{"compound": "Ag6AlF8", "space_group": "P-3m1", "method": "r²SCAN", "plasma energy ħω_p [eV]": 2.36, "Fermi velocity v_F (rms) [×10⁵ m/s]": 5.95, "ρλ [×10⁻¹⁶ Ω m²]": 52.5, "smallest principal plasma frequency [eV]": 1.54, "Drude plasma energy (maximum over directions) [eV]": 2.68, "product of resistivity and electron mean free path along the most favourable axis [×10⁻¹⁶ Ω m²]": 40.7}